At the RPBE-D3//r2SCAN+rVV10 level, SiMe3(OEt) adsorbed on amorphous Si2N2O with 1.7 NH2, 3.4 OH and 3.4 NH per nm² (coverage 0.85 per nm², intact) (remark: not checked against measurements; one small patch, and a learned potential made the glass; the surface is metastable, as it has a lower form) shows an adsorption energy (negative if bound) of -0.81 eV.

At the rev-vdW-DF2 level, Si2H6 adsorbed on bare Mo(110) (coverage 0.89 per nm², intact) (remark: the same calculation in r2SCAN+rVV10 missed its lab check; partly dissociated, with a bond stretched by over 18%; at best metastable, as a reacted form is lower in r2SCAN+rVV10) shows an adsorption energy (negative if bound) of -4.31 eV.

According to rev-vdW-DF2, surface-bound CH3CH(CH3)CH3 on (001)-oriented, Mo/N-terminated beta-phase Mo2N (remark: this method missed its lab check) has an adsorption energy (negative if bound) of -0.54 eV and a formation energy (against CH4(g) and H2(g)) of 1.36 eV.

At the rev-vdW-DF2//r2SCAN+rVV10 level, RuO4 on the AlN(0001) surface with 3/4 ML NH2 and 1/4 ML NH3 on the top Al atoms (coverage 1.00 per nm², intact) (remark: not checked against measurements; the gap nearly closes, so it's sensitive to the cell and method; the slab has an unscreened polarization field) shows an adsorption energy (negative if bound) of -0.42 eV.

At the ωB97M-V//r2SCAN+rVV10 level, NH2 adsorbed on hydroxylated anatase TiO2(001) with 4.7 × 10¹⁴ terminal OH per cm² (coverage 0.78 per nm², intact) (remark: not checked against measurements; the real surface's reconstruction is left out) shows an adsorption energy (negative if bound) of -0.64 eV.

According to ωB97M-V//r2SCAN+rVV10, CoCp(CO)2 adsorbed on α-cristobalite SiO2(101) with 2.4 OSiMe3 and 2.4 OH per nm² (coverage 0.61 per nm², intact) (remark: not checked against measurements; one of several forms of this termination) has an adsorption energy (negative if bound) of -0.66 eV.

At the rev-vdW-DF2 level, Ta(NtBu)(NEt2)3 adsorbed on bare Cu(111) (coverage 0.67 per nm², intact) (remark: the same calculation in r2SCAN+rVV10 missed its lab check) shows an adsorption energy (negative if bound) of -1.20 eV.

At the RPBE-D3//r2SCAN+rVV10 level, IF5 adsorbed on the hydroxylated α-Al2O3 (0001) surface (15.3 bridging OH nm⁻²) (coverage 0.73 per nm², intact) (remark: not checked against measurements) shows an adsorption energy (negative if bound) of -1.29 eV.

According to RPBE//rev-vdW-DF2, CH3CH2CH3 adsorbed on Co/Si-terminated CoSi(100) (remark: the same calculation in rev-vdW-DF2 missed its lab check) has an adsorption energy (negative if bound) of 0.13 eV and a formation energy (against CH4(g) and H2(g)) of 1.73 eV.

According to r2SCAN+rVV10//rev-vdW-DF2, SiI3N(CH3)2 adsorbed on C54-TiSi2(111) with Si termination (remark: the same calculation in rev-vdW-DF2 missed its lab check) has an adsorption energy (negative if bound) of -0.89 eV and a formation energy (against CH4(g), NH3(g), SiH4(g), HI(g) and H2(g)) of -1.42 eV.

At the r2SCAN+rVV10 level, W(CO)6 adsorbed on the bare (110) facet of Ta (coverage 0.81 per nm², intact) (remark: this method missed its lab check; at best metastable, as a reacted form is lower in r2SCAN+rVV10) shows an adsorption energy (negative if bound) of -8.72 eV.

At the rev-vdW-DF2//r2SCAN+rVV10 level, BMe3 adsorbed on bare Si(100), with buckled dimers (p(2×2)) (coverage 0.85 per nm², intact) (remark: the same calculation in r2SCAN+rVV10 missed its lab check; at best metastable, as a reacted form is lower in r2SCAN+rVV10) shows an adsorption energy (negative if bound) of -0.64 eV.

At the r2SCAN+rVV10 level, the CH3/cubic TaN(100) adsorption system (bare surface, distorted) (coverage 0.65 per nm², intact) (remark: this method missed its lab check; the thin slab distorts; the surface is metastable, as it has a lower form) shows an adsorption energy (negative if bound) of -2.55 eV.

According to rev-vdW-DF2//r2SCAN+rVV10, HI on beta-Si3N4 (0001) having 6.0 NH2/nm² plus 6.0 NH/nm² (coverage 0.67 per nm², intact) (remark: not checked against measurements; at best metastable, as a reacted form is lower in r2SCAN+rVV10) has an adsorption energy (negative if bound) of -0.24 eV.

According to RPBE-D3//r2SCAN+rVV10, Hf(OMe)4 adsorbed on hydroxylated monoclinic ZrO2(-111), with 4.5 bridging OH per nm² (coverage 0.75 per nm², intact) (remark: not checked against measurements; counts from the monomer, though the vapour can be largely dimers; a bond of the surface opens) has an adsorption energy (negative if bound) of -3.27 eV.

According to ωB97M-V//r2SCAN+rVV10, RuCp2 adsorbed on 4H-SiC(0001), with one H on each top Si atom (coverage 1.02 per nm², intact) (remark: not checked against measurements) has an adsorption energy (negative if bound) of -0.48 eV.

At the r2SCAN+rVV10 level, N2O adsorbed on fluorinated monoclinic HfO2(-111), with 18.3 F per nm² (coverage 0.76 per nm², intact) (remark: not checked against measurements; the surface is metastable, as it has a lower form) shows an adsorption energy (negative if bound) of -0.38 eV.

According to r2SCAN+rVV10//rev-vdW-DF2, atomic Cl adsorbed on Si-terminated CoSi2(111) precovered with 10.8 O per nm² (1.12 nm² cell) (remark: the same calculation in rev-vdW-DF2 missed its lab check on clean surfaces; the surface itself rearranges; the layer rearranges into a lower form than its reference; the layer has a lower arrangement that the search missed; may include a further rebuilding of the surface) has an adsorption energy (negative if bound) of -3.89 eV and a change in adsorption energy from the clean surface (positive if weaker) of -0.52 eV.

At the rev-vdW-DF2 level, Al(CH3)ClF adsorbate on Al3Ta(110), Al-terminated (remark: this method missed its lab check) shows an adsorption energy (negative if bound) of -2.05 eV and a formation energy (against Al(s), CH4(g), HCl(g), HF(g) and H2(g)) of -3.84 eV.

According to r2SCAN+rVV10//rev-vdW-DF2, SiH4 on the Ni/Si-terminated (111) facet of NiSi after preadsorption of 1.3 Cp rings per nm² (1.54 nm² cell) (remark: the same calculation in rev-vdW-DF2 missed its lab check on clean surfaces; an adsorbed state may be short-lived) has an adsorption energy (negative if bound) of -0.25 eV.

At the RPBE//rev-vdW-DF2 level, cyclo-C(CH2)CHCHCHCH adsorbed on Ir(211) (remark: the same calculation in rev-vdW-DF2 missed its lab check) shows an adsorption energy (negative if bound) of -2.47 eV and a formation energy (against CH4(g) and H2(g)) of 5.97 eV.

At the r2SCAN+rVV10 in VASP level, AlCl3 over fluorinated c-In2O3(111) (bixbyite, 3.4 F_br per nm²) (coverage 0.56 per nm², intact) (remark: not checked against measurements; counts from the monomer, though the vapour can be largely dimers; a bond of the surface opens) shows an adsorption energy (negative if bound) of -2.86 eV.

According to r2SCAN+rVV10, AlCl3 adsorbed on GaN(0001), with NH2 on three in four of the top Ga atoms and NH3 on the rest (coverage 0.95 per nm², intact) (remark: not checked against measurements; the slab has an unscreened polarization field; counts from the monomer, though the vapour can be largely dimers) has an adsorption energy (negative if bound) of -1.91 eV.

At the r2SCAN+rVV10 level, SF6 adsorbed on the bare (111) facet of Rh (coverage 1.01 per nm², intact) (remark: this method missed its lab check; at best metastable, as a reacted form is lower in r2SCAN+rVV10) shows an adsorption energy (negative if bound) of -0.32 eV.